First-principles data

We ran LDA on PBEsol geometries on randomly distributed substitutional Mo on Rh sites in cubic Rh (space group #225) (2.9 per 100 lattice sites) and found that its density of states at the Fermi level is 1.2 states/(eV atom).